{"compound": "wurtzite GaN", "space_group": "P63mc", "system": "Mn on Ga's site next to interstitial Be, charge +1, spin 5/2, about Cs symmetry, nucleus: Mn with 4 N at 1.97 to 2.18 Å and 1 Be at 2.28 Å, part of the defect and with the most spin", "method": "r²SCAN on HSE06 geometries", "remark": "transition-metal guests' couplings missed their lab check; the orbital term is left out, and may be large", "isotropic ⁵⁵Mn hyperfine coupling a [MHz]": -16.3, "axial ⁵⁵Mn hyperfine coupling b (A∥ = a + 2b) [MHz]": -1.96}
{"compound": "SiO2(101) (α-cristobalite) with a surface hydroxyl density of 4.9 nm⁻² in the form of single silanols", "system": "etch step (*NH)2(*O)SiF + HF(g) + NH3(g) → (*NH)(*O)SiF2···*NH2 + NH3(g) (HF adding across the Si-N back bond, with NH3 as the proton's relay; NH in place of two of the site's O neighbours), periodic surface cell, 1.63 nm² in area", "method": "HSE06-D3(BJ)//r²SCAN+rVV10", "remark": "r2SCAN+rVV10 missed its lab check on barriers; a higher saddle may lie on the way; the saddle covers only a later part of the step; the saddle covers only part of the step", "reverse barrier (from the adsorbed products) [eV]": 0.16}
{"compound": "single adatom of Re on a one-layer-thick MoTe2 sheet", "method": "r²SCAN+rVV10", "remark": "this method missed its lab check on metal adatoms; one such structure, met by chance", "adsorption energy from the free atom, once it has entered or rearranged the surface [eV]": -4.787}
{"compound": "the aqueous cleavage of the Ge-Ge bond of GeH2(OH)-GeH3 (a cluster model of germanium) by F⁻ with NH4⁺", "system": "3 further explicit waters, etchant at 1 mol/L, its parts already together, associative path", "method": "LC-ωPBE-D3(BJ)/SMD//B3LYP-D4", "remark": "this method missed its lab check; the change with temperature is unreliable; ωB97M-V's barriers for Ge and SiGe are far above those from measured etch rates", "log10 of the Eyring rate per bond in s⁻¹ (80 °C, 1 mol/L of preassociated etchant)": -8.7}
{"compound": "silicon on Ru sites in the RuAl(110) / Ti-terminated TiN(111) coincidence interface", "system": "one solute atom per 1.64 nm², with TiN strained 1.7% and -1.2% to fit a 13:21 surface-cell match at 11.3° rotation", "method": "DFT (r2SCAN)", "remark": "not checked against measurements; an idealized interface, with no sites tried inside the TiN", "segregation energy from a substitutional site in bulk RuAl (negative if bound) (most stable site) [eV]": -0.32}
{"compound": "a-In–Ga–Zn–O with cation ratio In:Ga:Zn = 5:1:6", "system": "O atom (of a hydroxyl; neighbours Zn at 2.05 Å (which has 4 O), In at 2.18 Å (6 O), In at 2.22 Å (5 O); H at 1.020 Å; 1.02 Å from the defect) at interstitial H (charge +1; as a hydroxyl; nearest metals Zn at 2.2 Å, In at 2.5 Å, Zn at 2.5 Å, In at 2.5 Å and In at 2.6 Å)", "method": "r²SCAN with half a core hole", "remark": "such values missed their lab check; a learned potential made the glass", "shift of the onset of the O K-edge absorption (relative to the same atom without the defect) [eV]": 1.60, "shift of the centroid of the O K-edge absorption (relative to the same atom without the defect) [eV]": 1.34}
{"compound": "gas-phase formation of SnI2 and HCl from SnClI and HI by protonolysis", "method": "PW6B95-D3(BJ)//ωB97X-D3(BJ)", "reaction enthalpy at 298 K [kJ/mol]": -18.0}
{"compound": "slab model of the orthorhombic Pbcn Hf0.5Zr0.5O2 (111) surface (free-standing, 5 cation layers)", "system": "alternating Hf/Zr planes, NH replacing O at a coverage of 2 per 48 Å² per side, indexed to a 4.9 × 5.7 × 5.2 Å cell", "method": "r²SCAN+rVV10", "remark": "not checked against measurements; it may have no barrier to the lower form; sensitive to the arrangement of H; only metastable", "spacing between cation layers 1 and 2 (counted from the face with the higher vacuum level) [Å]": 3.000, "spacing between cation layers 2 and 3 (counted from the face with the higher vacuum level) [Å]": 3.053, "spacing between cation layers 3 and 4 (counted from the face with the higher vacuum level) [Å]": 3.050, "spacing between cation layers 4 and 5 (counted from the face with the higher vacuum level) [Å]": 3.001}